Simulation summary

At the r2SCAN level, platinum in an interstitial position in Ga3AlP4 [No. 215] (an ordered alloy) (remark: the spin is unsure; a lower state may be missing) shows a number of unpaired electrons in the +2 charge state of 0.0, a number of unpaired electrons in the +1 charge state of 1, a number of unpaired electrons in the 0 charge state of 0.0 and a local magnetic moment on the Pt atom in charge state +1, within its PAW sphere of 0.19 μB.